Formula & Space group & Case & Method & Remark & Result \\
\hline
stibnite-type BiSbSe$_{3}$ & - & Se interstitial, optimal growth conditions for forming the defect & r2SCAN+rVV10 with HSE06 band edges & further charges may be stable & formation energy (E$_{F}$ = E$_{g}$/2) 1.01 eV \\
LaV$_{x}$Fe$_{1-x}$O$_{3}$ (x = 0.5) & P2$_{1}$/c & random substitutional alloy & r2SCAN+U & - & heat of formation -3.05 eV per atom \\
monoclinic HfO2 & P21/c & Nb on Hf's site & HSE06 & - & total magnetic moment in charge state +1 0 Bohr magnetons; total magnetic moment in charge state 0 1 Bohr magnetons; total magnetic moment in charge state -1 2 Bohr magnetons \\
CdO (cadmium monoxide) & Fm$\bar{3}$m & Nd substitutional on Cd & r2SCAN with HSE06 band edges & Its formation energy is below zero at every Fermi level, so either the crystal takes up this defect in bulk, or a competing phase that would limit it isn't listed; 4f levels left out & donor level (1+/0) above E$_{v}$ 0.89 eV; donor level (1+/0) below E$_{c}$ 0.01 eV \\
Cu2ZnSiS4 & Pmn21 & (110) surface, ending in ZnS over CuS & r2SCAN & - & mean in-plane tensile surface stress -0.2 N/m \\
cubic boron monoarsenide & F$\bar{4}$3m & As-on-B antisite defect paired with a C substitutional on As & HSE06 & As_B–C_As can rearrange into a lower defect & complex binding energy (Fermi energy at the conduction band edge, isolated defects minus complex) 1.27 eV \\
rocksalt magnesium monoxide & - & N diffusing interstitially, q = +1, unpaired electrons: 2 & RPA+ on HSE06's orbitals & this method missed its lab check & migration energy for three-dimensional diffusion 2.48 eV \\
Y2MnO4(AsO4) & I-4m2 & (310) surface, ending in O over O, O, YAs and O, from the bulk band edges & r2SCAN+U & - & electron affinity χ 5.39 eV \\